- WMoCSi (space group No. 25): r2SCAN meta-GGA calculated band gap 0.0 eV
- GdCo2IrPt2 (space group No. 74): PBEsol+U magnetic moment 1.5 μB per atom
- ScGeIO6 (space group No. 149): HISS electron effective mass 0.68 electron masses
- Hf2ZnGa (space group No. 38): HISS density of states within about 0.2 eV of the Fermi level 0.465 states/eV per atom, mean Fermi velocity 6.286 10⁵ m/s